First-principles data

| formula | method | thermal ionization energy of the first trapped electron [eV] | optical ionization energy of the first trapped electron [eV] | effective correlation energy U [eV] | E<sub>binding</sub> [eV] |
|---|---|---|---|---|---|
| Ti–V<sub>O</sub> pair (threefold O site) in HfO<sub>2</sub> at Δμ(O) = −1 eV | HSE06 hybrid DFT | 2.48 | 3.53 | 0.724 | 0.527 |